GdH$_{2}$O$_{2}$Cl (P2$_{1}$/m, No. 11), neutral Gd vacancy (V$_{Gd}$), 24-atom cell / PBEsol / mean outward shift of the defect site's first shell of neighbours 0.330 Å / largest shift of a host atom 1.270 Å
Ga$_{3}$S$_{4}$ (I4$_{1}$/amd, No. 141), neutral Ga vacancy (V$_{Ga}$) (4-fold site), 28-atom cell / PBEsol / mean outward shift of the defect site's first shell of neighbours 0.004 Å / largest shift of a host atom 0.168 Å